{"formula": "intermetallic TiFe4Pd", "sg": "#216", "xc": "MS1", "remark": "doubtful", "average DOS within approximately ±0.2 eV of the Fermi level [states/eV per atom]": 0.695, "spin polarization near the Fermi level [%]": -21.73, "largest atomic spin magnetic moment [μB]": 2.285}
{"formula": "MnCo", "sg": "Pmma", "case": "+1% biaxial strain in the (001) plane", "xc": "WC", "average DOS within approximately ±0.2 eV of the Fermi level [states/eV per atom]": 1.027, "average electron speed at the Fermi level [10⁵ m/s]": 2.718}
{"formula": "intermetallic RuCuGa2", "sg": "#123", "case": "with the lattice vectors of RuIrGa2", "xc": "MS1", "average DOS within approximately ±0.2 eV of the Fermi level [states/eV per atom]": 0.432}
{"formula": "Ti3Ta", "sg": "Cmcm", "xc": "WC", "average DOS within approximately ±0.2 eV of the Fermi level [states/eV per atom]": 1.167}
{"formula": "RhCuTe4", "sg": "P2/m", "case": "+1.6% uniaxial strain along [100], other dimensions held", "xc": "r2SCAN", "average DOS within approximately ±0.2 eV of the Fermi level [states/eV per atom]": 0.290, "strain-induced change in total energy [meV/atom]": 1.091, "uniaxial stress σ (positive in tension) [GPa]": 0.888}
{"formula": "intermetallic BaPtSn3", "sg": "#107", "xc": "r2SCAN", "average DOS within approximately ±0.2 eV of the Fermi level [states/eV per atom]": 0.328, "polarization-averaged intraband plasma energy [eV]": 4.260, "bare in-plane plasma frequency ωp,ab [eV]": 4.501, "unscreened plasma frequency along c [eV]": 3.733, "(ρλ)_avg over directions [10⁻¹⁶ Ω m²]": 21.66, "basal-plane ρλ [10⁻¹⁶ Ω m²]": 19.91}
{"formula": "ZrCuGe2 (zirconium copper germanide)", "sg": "#129", "xc": "BLYP", "average DOS within approximately ±0.2 eV of the Fermi level [states/eV per atom]": 0.455}
{"formula": "ZrTiOSe", "sg": "#187", "xc": "r2SCAN", "average DOS within approximately ±0.2 eV of the Fermi level [states/eV per atom]": 0.649}
{"formula": "HfPdAgGa", "sg": "F-43m", "case": "on the lattice of HfPdCuGa", "xc": "HSE06", "average DOS within approximately ±0.2 eV of the Fermi level [states/eV per atom]": 0.244, "average electron speed at the Fermi level [10⁵ m/s]": 6.834}
{"formula": "Ge3SSeTe4", "sg": "#156", "xc": "LDA (VWN)", "average DOS within approximately ±0.2 eV of the Fermi level [states/eV per atom]": 0.666}
{"formula": "SnCo3Ge2 (tin cobalt germanide)", "sg": "#191", "xc": "HSE03", "average DOS within approximately ±0.2 eV of the Fermi level [states/eV per atom]": 0.257}
{"formula": "intermetallic Ni4NbV3", "sg": "#139", "xc": "r2SCAN+rVV10", "average DOS within approximately ±0.2 eV of the Fermi level [states/eV per atom]": 0.911}